Simulation summary

diiron silicide in P-3m1 / r2SCAN+rVV10 / bulk elastic modulus 248 GPa